DFT results

PET-OMat-S (machine-learned potential) predicts that a neutral He interstitial defect in RbSnCl$_{2}$I [P-1] (30-atom cell, chemical potentials of the pure elements) has a formation energy of 0.18 eV.

PET-OMat-S (machine-learned potential) predicts that CuCdGaS$_{3}$ [Cm] has a bulk modulus of 63 GPa.

GW (G0W0@r²SCAN) gives SrSnS$_{3}$ [Cmcm] a calculated widest gap near the Fermi level of 1.310 eV and a calculated gap between filled and empty levels of 1.310 eV.

r²SCAN predicts that MnCoPt$_{2}$Ni$_{2}$ [P2/m] has a volume of 12.9 Å³/atom.